- bond scission in adsorbed Si(CH3)3(N(CH3)2) yielding the adsorbates Si(CH3)3 and N(CH3)2 on the Mo(110) facet: r2SCAN+rVV10//rev-vdW-DF2 (remark: the same calculation in rev-vdW-DF2 missed its lab check; a lower path, on which other bonds change too, may exist; only an estimate, as no saddle converged) energy barrier for the surface reaction from the adsorbed initial state 0.95 eV, E_TS − E(gas-phase reactant) -0.37 eV
- reaction RuO(dmbd)* → Ru(dmbd)* + O* on Ru(10-11), dmbd: 2,3-dimethylbutadiene: rev-vdW-DF2 (remark: this method missed its lab check; the barrier may be far too high, as the path may not begin at the reactant's lowest pose) energy barrier for the surface reaction from the adsorbed initial state 0.37 eV
- SiHCl2* → SiCl2* + H* on the Si-terminated (10-11) surface of hexagonal MoSi2: r2SCAN+rVV10//rev-vdW-DF2 (remark: the same calculation in rev-vdW-DF2 missed its lab check; the saddle is mainly another motion than the bond's breaking) energy barrier for the surface reaction from the adsorbed initial state 0.00 eV
- the reaction HCl* → Cl* + H* on Rh(111) precovered with 6.0 N per nm², 1.01 nm² cell: rev-vdW-DF2 (remark: this method missed its lab check on clean surfaces' barriers; the layer has a lower arrangement that the search missed; the layer rearranges into a lower form than its reference) energy barrier for the surface reaction from the adsorbed initial state 0.07 eV